DFT results

tetragonal Fr₅PdO₂Se (P4/mmm) was studied in r²SCAN+rVV10, where its minimum Pd–O interatomic distance equals 1.93 Å, its minimum Fr–O interatomic distance equals 2.98 Å and its minimum Fr–Se interatomic distance equals 3.95 Å.

orthorhombic Mo₃Cr₂MnB₄ (Amm2) was studied in DFT (r2SCAN), where its B–B nearest-neighbor distance equals 1.84 Å, its minimum Mn–B interatomic distance equals 2.25 Å, its minimum Cr–B interatomic distance equals 2.27 Å and its minimum Mo–B interatomic distance equals 2.31 Å.

monoclinic OsO₂F₃ (Pc) was studied in r²SCAN+rVV10, where its minimum Os–O interatomic distance equals 1.65 Å and its minimum Os–F interatomic distance equals 1.86 Å.

tetragonal CaSc₂AlO (P4/mmm) was studied in DFT (r2SCAN), where its minimum Sc–O interatomic distance equals 2.22 Å, its minimum Ca–O interatomic distance equals 2.32 Å and its minimum Ca–Al interatomic distance equals 3.14 Å.

monoclinic SrCuHgF₆ (C2) was studied in DFT (r2SCAN), where its minimum Cu–F interatomic distance equals 1.90 Å, its minimum Hg–F interatomic distance equals 2.19 Å and its minimum Sr–F interatomic distance equals 2.44 Å.

Within DFT (r2SCAN), SrPd4Sb2 (P42/mnm) is found to have a minimum Pd–Sb interatomic distance of 2.68 Å and a minimum Sr–Sb interatomic distance of 3.25 Å.

orthorhombic La₂Mg₄PtCu (Amm2) was studied in DFT (r2SCAN), where its minimum Mg–Cu interatomic distance equals 2.78 Å, its minimum Mg–Pt interatomic distance equals 2.80 Å, its minimum La–Pt interatomic distance equals 2.94 Å and its minimum La–Cu interatomic distance equals 2.97 Å.

Within r²SCAN+rVV10, triclinic Li₂PbPdCl₈ (P-1) is found to have a minimum Pd–Cl interatomic distance of 2.32 Å, a minimum Li–Cl interatomic distance of 2.35 Å and a minimum Pb–Cl interatomic distance of 2.85 Å.

Within r²SCAN+U, HoCu3Mn4O12 (Im-3) is found to have a minimum Mn–O interatomic distance of 1.92 Å, a minimum Cu–O interatomic distance of 1.95 Å and a minimum Ho–O interatomic distance of 2.51 Å.

hexagonal Gd₃Mg₃CuIn₂ (P-62m) was studied in DFT (r2SCAN), where its minimum Mg–Cu interatomic distance equals 2.86 Å, its minimum Mg–In interatomic distance equals 2.95 Å and its minimum Gd–Cu interatomic distance equals 3.04 Å.

cubic CaPt₄Sn₁₂ (Im-3) was studied in DFT (r2SCAN), where its minimum Pt–Sn interatomic distance equals 2.67 Å and its minimum Ca–Sn interatomic distance equals 3.58 Å.

Within r²SCAN+rVV10, Na2PbI4 (Cmmm) is found to have a minimum Na–I interatomic distance of 3.19 Å and a minimum Pb–I interatomic distance of 3.23 Å.

Within r²SCAN+U, cubic CaCu₃Cr₂Sb₂O₁₂ (Pn-3) is found to have a minimum Cu–O interatomic distance of 1.97 Å, a minimum Sb–O interatomic distance of 1.98 Å, a minimum Cr–O interatomic distance of 1.99 Å and a minimum Ca–O interatomic distance of 2.62 Å.

Within r²SCAN+rVV10, hexagonal titanium ditelluride (TiTe₂) (P6₃mc) is found to have a minimum Ti–Te interatomic distance of 2.76 Å.

Within DFT (r2SCAN), MgMnAu4Al2 (R-3m) is found to have a minimum Au–Al interatomic distance of 2.74 Å, a minimum Mn–Au interatomic distance of 2.76 Å and a minimum Mg–Au interatomic distance of 2.78 Å.

Fr2LiNbSe4 (Fddd) was studied in r²SCAN+rVV10, where its minimum Nb–Se interatomic distance equals 2.40 Å, its minimum Li–Se interatomic distance equals 2.56 Å and its minimum Fr–Se interatomic distance equals 3.75 Å.

Within DFT (r2SCAN), spinel CdAl2S4 (Fd-3m) is found to have a minimum Al–S interatomic distance of 2.44 Å and a minimum Cd–S interatomic distance of 2.49 Å.

Within DFT (r2SCAN), tetragonal FePd₄ZnGa₂ (P4/mmm) is found to have a minimum Fe–Pd interatomic distance of 2.64 Å, a minimum Pd–Ga interatomic distance of 2.64 Å and a minimum Pd–Zn interatomic distance of 2.65 Å.

Within DFT (r2SCAN), tetragonal Hf₂CoCu (P4/mmm) is found to have a minimum Hf–Co interatomic distance of 2.75 Å and a minimum Hf–Cu interatomic distance of 2.79 Å.

Within DFT (r2SCAN), tetragonal Ru₂MnGe (P4/mmm) is found to have a minimum Ru–Ge interatomic distance of 2.59 Å and a minimum Ru–Mn interatomic distance of 2.59 Å.

Sr3Cu4Zn4 (Immm) was studied in DFT (r2SCAN), where its Cu–Cu nearest-neighbor distance equals 2.46 Å, its minimum Cu–Zn interatomic distance equals 2.49 Å, its minimum Sr–Zn interatomic distance equals 3.30 Å and its minimum Sr–Cu interatomic distance equals 3.31 Å.

triclinic C₈H₁₀Br₂CdN₆O₂ (P-1) was studied in r²SCAN+rVV10, where its minimum N–H interatomic distance equals 1.01 Å, its minimum C–H interatomic distance equals 1.08 Å, its minimum C–O interatomic distance equals 1.24 Å, its minimum C–N interatomic distance equals 1.33 Å, its minimum Cd–N interatomic distance equals 2.26 Å and its minimum H–Br interatomic distance equals 2.42 Å.

Within DFT (r2SCAN), Ti3Ni2Pt (P2/m) is found to have a minimum Ti–Ni interatomic distance of 2.54 Å and a minimum Ti–Pt interatomic distance of 2.71 Å.

Within DFT (r2SCAN), orthorhombic CeMnSi₂ (Cmcm) is found to have a Si–Si nearest-neighbor distance of 2.36 Å, a minimum Mn–Si interatomic distance of 2.48 Å and a minimum Ce–Si interatomic distance of 3.11 Å.